DFT results

| compound | case | functional | remark | conduction band minimum below the vacuum level [eV] |
|---|---|---|---|---|
| MoSe<sub>2</sub> | neutral Mo antisite on the Se site in a sheet, with -1% equibiaxial in-plane strain applied to a 36-atom cell | vdW-DF2 | doubtful | 4.61 |